RuCoNiPt2Al5 in Amm2; GGA-PBE; average distance from Pt to its 14 nearest neighbors 2.775 Å